single lithium adatom on suspended monolayer ZrS₂ (1T polytype) without defects by rev-vdW-DF2 on r2SCAN+rVV10 geometries (remark: the same calculation in r2SCAN+rVV10 missed its lab check) => Eb at the lowest-energy site, relative to the free atom (positive = bound) 3.03 eV
amorphous In-Ga oxide (In:Ga = 1:5), O atom (bonded to 3 Ga; 2.81 Å from the defect) (the lower in coupling of 2 such) at interstitial H (charge +1; as a hydroxyl; nearest metals Ga at 2.5 Å, Ga at 2.5 Å, Ga at 2.7 Å, Ga at 2.8 Å and Ga at 3.1 Å) by r2SCAN (remark: such values missed their lab check; a learned potential made the glass) => C_Q (e²qQ/h) of ¹⁷O 5.82 MHz, η (EFG) 0.52
Gd-doped polar orthorhombic Hf₀.₅Zr₀.₅O₂ (Pca2₁) with Gd on 6.25% of cation sites and charge-compensating vacancies on 1.56% of O sites, (111)-oriented film at +1% epitaxial strain, biaxial, one Hf₁₅Zr₁₅Gd₂O₆₃ special quasirandom structure, uniform switching through the Pbcm phase, oxygen ions passing through the cation planes by PBEsol (remark: not checked against measurements) => barrier height for polarization switching 150.4 meV per formula unit, relative energy of the reversed state (initial state = 0, dopants not redistributed) 0.5 meV per formula unit, c-axis spontaneous polarization, half the polarization change on switching 67.4 μC/cm2
am-In₂O₃, In atom (bonded to 5 O and 1 H; to 6 O without the defect; 1.97 Å from the defect) at an O vacancy holding two H (charge 0; as two H on metals; the missing O was bonded to 4 In; nearest metals In at 2.0 Å, In at 2.2 Å, In at 2.3 Å, In at 2.6 Å and In at 3.7 Å) by r2SCAN (remark: not checked against measurements; a learned potential made the glass; with the core hole its sign may differ) => initial-state In 1s core-level binding energy shift relative to the In average in the defect-free film 0.48 eV, initial-state In 1s core-level shift (CLS) from the same atom's binding energy in the pristine structure 0.21 eV
orthorhombic NiSi (Pnma), free-standing 2.34 nm thick (010) film, 14-atomic-layer-thick film by r2SCAN => Fermi-level DOS per atom 0.271 states/(eV atom)
underdense amorphous InGaZnO₄ of density 4.75 g/cm³, Ga atom (bonded to 5 O; to 4 O without the defect; 3.38 Å from the defect) at interstitial H (charge -1; as H on metal; nearest metals In at 1.7 Å, Zn at 3.2 Å, Ga at 3.4 Å, Ga at 3.7 Å and Zn at 3.8 Å) by r2SCAN (remark: not checked against measurements; a learned potential made the glass; usually not the lowest form at this charge; without the cell's charged background, about 0.2 eV higher per unit of positive charge; with the core hole its sign may differ) => initial-state Ga 1s core-level binding energy shift relative to the Ga average in the defect-free film -0.27 eV, initial-state Ga 1s core-level shift (CLS) from the same atom's binding energy in the pristine structure -0.16 eV
gas-phase dissociative electron attachment e⁻ + Si(OMe)3(O2CH) → Si(OMe)2(O2CH) + OCH3⁻ by B2GP-PLYP-D3(BJ)//ωB97X-D3(BJ) (remark: not checked against measurements) => reaction threshold energy from thermochemistry at 0 K 3.56 eV
SiH₂Cl₂ on Si(100)(2×1) with a single NH₂ and a single H on each dimer, the NH₂ groups aligned on one side of the row, coverage 0.85 × 10¹⁴ cm⁻², molecular state by HSE06-D3//r2SCAN+rVV10 (remark: not checked against measurements; at best metastable, as a reacted form is lower in r2SCAN+rVV10) => energy of adsorption, negative when adsorption is favorable -0.66 eV
aqueous conversion of [Mn(C3H4N2)(OH)(H2O)4]⁺ (distorted octahedral, sextet, ligand bound by 1 ring N, protonated at ring N) to [Mn(C3H3N2)(H2O)5]⁺ (octahedral, sextet, ligand bound by 1 ring N), balanced by liquid water; ligand, in any protonation state: imidazole by PBE0-D3(BJ)/SMD//B3LYP-D4 with no outer waters (remark: not checked against measurements) => ΔG° at 25 °C -0.5 kJ mol⁻¹
amorphous In-Zn mixed oxide with a molar In-to-Zn ratio of 1:3, Zn atom (neighbours O at 1.91, 1.98, 1.99 and 2.05 Å; H at 2.24 Å; nearest metal Zn at 2.70 Å; 2.24 Å from the defect) at interstitial H (charge 0; as H on metal; nearest metals Zn at 1.7 Å, Zn at 2.0 Å, Zn at 2.2 Å, Zn at 2.7 Å and Zn at 2.8 Å) by HSE06 on r2SCAN geometries (remark: a learned potential made the glass; the structure isn't a minimum in HSE06; the isotropic part lacks core polarization; this form is never the stable one in HSE06) => contact hyperfine coupling to the Zn-67 nucleus -17.5 MHz, principal ⁶⁷Zn hyperfine coupling constant of smallest magnitude -16.2 MHz, principal ⁶⁷Zn hyperfine coupling constant of intermediate magnitude -18.0 MHz, largest-magnitude principal component of the zinc-67 hyperfine interaction -18.5 MHz
tetragonal Hf₂CuSb₃ (P4̄m2), at the r2SCAN equilibrium geometry by r2SCAN+SOC + Boltzmann transport with a constant mean free path (remark: the same calculation in r2SCAN missed its lab check; a component's sign depends on the scattering that is assumed; so anisotropic that a polycrystal's value can lie far from the mean) => ordinary RH at 295 K (H ∥ a, low-field limit, negative if electron-like) -1.19 ×10⁻¹⁰ m³/C, 295 K low-field ordinary Hall coefficient (B along c, electrons negative, holes positive) 2.48 ×10⁻¹⁰ m³/C, ordinary Hall coefficient R0 in the weak-field limit at 295 K, averaged over directions (negative for electron-like carriers) 0.031 ×10⁻¹⁰ m³/C
the reaction cyclo[CCCH2CH2CCHCH2CH2]* + O* → cyclo[CCCH2CH2CHCCH2CH]* + OH* on Ir(211) by RPBE//rev-vdW-DF2 (remark: the barrier may be too low, as DFT didn't follow the whole path) => ΔE‡ from the separately adsorbed reactants 2.57 eV
3C-SiC (F-43m) with Sb on 3.7% of the Si sites (1.8×10²¹ cm⁻³), periodic array of neutral dopants, at the undoped r2SCAN lattice, no spin-orbit coupling by TASK on r2SCAN geometries (remark: the same calculation in HSE06 missed its lab check) => optical mass for the same number of electrons added to the frozen bands of the undoped host 0.356 m_0, unscreened plasma frequency ħω_p (rigid-band model of the undoped host, same electron density) 2.63 eV
the gas-phase dissociative electron attachment e⁻ + CCl3O → COCl2 + Cl⁻, parent molecule: trichloromethoxy radical by B2GP-PLYP-D3(BJ)//ωB97X-D3(BJ) (remark: not checked against measurements) => reaction threshold energy from thermochemistry at 0 K -4.33 eV
thermal ALD cycle RuH₂(PF₃)₄ / purge / O₃ / purge for Ru on Ru(0001), doses: 10 Pa for 2 s then 100 Pa for 10 s, with 5 s purges by a mean-field microkinetic model on RPBE//rev-vdW-DF2 (worse than guessing on published processes) (remark: this model missed its lab check; etching; that may be false, as this functional puts deposition too far uphill; etching may be this functional's error) => net growth per cycle (GPC) of Ru at 400 °C -1.1 atoms/nm²
the Σ99 (557)[1-10] symmetric tilt grain boundary in fcc Rh by r2SCAN (remark: not checked against measurements) => W_sep 3.72 J/m2